InS, sheet | LDA | IP: 6.48 eV
ordered W0.5Mo0.5Te2, ultrathin sheet, -1.5% in-plane uniaxial strain perpendicular to the shortest lattice vector | PBEsol | IP: 4.82 eV
W2MoS3Se3, ultrathin sheet, in-plane uniaxial ε = +2.4%, ⊥ shortest lattice translation, other dimensions kept constant | HSE06@PBE (remark: doubtful) | IP: 5.52 eV
ordered WS1.5Se0.5, ultrathin sheet | HSE06 (remark: doubtful) | IP: 5.69 eV
BiSbSe3, ultrathin sheet, +4.8% in-plane biaxial strain | r2SCAN (remark: doubtful) | IP: 6.11 eV
BiInBr6, ultrathin sheet, +2.4% in-plane biaxial strain | LDA | IP: 7.05 eV
ordered Bi2S0.5Se2.5, ultrathin sheet | r2SCAN | IP: 6.15 eV
MnBi2Te4, sheet | PBE | IP: 4.65 eV
ordered InSe0.5S0.5, ultrathin sheet, +1.2% in-plane biaxial strain | HSE06@PBE (remark: doubtful) | IP: 6.70 eV
HfSSe, ultrathin sheet | PBE | IP: 5.80 eV
MoW3Se6Te2, sheet, +1% uniaxial strain in its plane, at right angles to a shortest lattice vector | r2SCAN (remark: doubtful) | IP: 4.95 eV
ordered Sn0.5Ge0.5Se, ultrathin sheet, +4.5% in-plane biaxial strain | rev-vdW-DF2 | IP: 5.36 eV
In3GaTe4, sheet | PBE | IP: 5.41 eV
HfSn3S8, ultrathin sheet, +1% in-plane biaxial strain | r2SCAN | IP: 7.15 eV
MoTe2, ultrathin sheet, +4.5% in-plane uniaxial strain perpendicular to the shortest lattice vector | r2SCAN | IP: 5.12 eV
Hf2TiSnS8, ultrathin sheet | PBEsol | IP: 6.27 eV
CdF2, ultrathin sheet | LDA | IP: 9.02 eV
GeS, ultrathin sheet, in-plane uniaxial ε = +2.4%, ⊥ shortest lattice translation, other dimensions kept constant | HSEsol | IP: 5.08 eV
SnPtS2Se2, ultrathin sheet | r2SCAN | IP: 6.29 eV
SnAs2Se4, ultrathin sheet, using the SnSc2Se4 cell parameters | rev-vdW-DF2 (remark: doubtful) | IP: 5.18 eV
CdAs2SnS6, sheet | PBEsol | IP: 5.71 eV
MgSnS2, ultrathin sheet, uniaxial Δa/a0 = +1%, with a the shortest lattice vector | LDA (remark: doubtful) | IP: 6.16 eV
GaTe, sheet | PBEsol | IP: 5.01 eV
GeBiInS4, ultrathin sheet | PBEsol (remark: doubtful) | IP: 6.26 eV
InSe, ultrathin sheet, +0.75% in-plane biaxial strain | PW91 | IP: 5.95 eV
WSe2, ultrathin sheet, using the WS2 cell parameters | HSE06@PBE | IP: 5.14 eV
ordered In0.5Ga0.5S0.5Se0.5, ultrathin sheet, +3% in-plane biaxial strain | HSE06 (remark: doubtful) | IP: 6.56 eV
SnSe, ultrathin sheet, -1% in-plane biaxial strain | PBE (remark: doubtful: the k-points may have missed a band edge, or a crossing of bands) | IP: 3.99 eV
GeSb2Te4, ultrathin sheet | rev-vdW-DF2 (remark: doubtful) | IP: 5.31 eV
ScTeCl, sheet, +3.6% uniaxial strain in its plane, at right angles to a shortest lattice vector, other dimensions held | HSE06 | IP: 7.49 eV
LiBr, ultrathin sheet, +3.2% in-plane biaxial strain | PBE+D4 | IP: 7.18 eV
ordered Hf0.5Zr0.5O2, ultrathin sheet, +2% in-plane uniaxial strain perpendicular to the shortest lattice vector | HSE06@PBE | IP: 8.97 eV